r2SCAN+rVV10 gives the reaction Zr-O-H* + InMe3 → Zr-O-InMe2* + CH4 (next cycle's ligand exchange; following O-H* + ZrCl4 → O-ZrCl3* + HCl and then O-ZrCl3* + H2O → O-ZrCl2(OH)* + HCl and then O-ZrCl2(OH)* + H2O → O-ZrCl(OH)2* + HCl and then O-ZrCl(OH)2* + H2O → O-Zr(OH)3* + HCl; the grafted Zr is bonded to one O and one OH of the surface) on α-cristobalite SiO2(101) slab with 4.9 single Si–OH groups per square nanometer of surface (1.63 nm² cell) (remark: charges from the smooth valence density) an AIM charge of the reacting O atom in the transition structure of -1.33 e, an AIM charge of the reacting H atom in the transition structure of 0.54 e, an AIM charge of the reacting In atom in the transition structure of 1.34 e and an AIM charge of the reacting C atom in the transition structure of -0.44 e.

HSE06 ΔSCF on r2SCAN+rVV10 geometries predicts that a Cl atom (bonded to Hf of the surface) of reacted WCl6 (split into Cl5W (on Hf and O) and Cl (on Hf)) on amorphous HfO2 surface with OH at an areal density of 6.7 nm⁻² (coverage 0.84 per nm²) (remark: its lab check passed, but had no case like this; one small patch, and a learned potential made the glass; other products may be lower) has a Cl 2p3/2 BE (vs. E_vac of the adsorbate-free surface, one-point calibration to experiment) of 202.62 eV.